Within SevenNet-l3i5 (machine-learned potential), tetragonal NbPt [P4/nmm] (remark: without LO-TO splitting) is found to have an ω_max(Γ) of 208 cm-1.
Within SG4, wurtzite ZnPo ((0001) biaxial strain, ε = +3%) is found to have a total energy per atom referenced to zero strain of 12.57 meV atom⁻¹ and an average in-plane stress (tensile positive) of 2.208 GPa.
Within HSE06, Ca3Zn2CdS3Se3 [Cm] is found to have a calculated lowest direct bandgap of 2.544 eV.
cubic RuRhPtAl [F-43m] was studied in PET-OMat-S (machine-learned potential), where its volume per atom equals 15 Å³ per atom.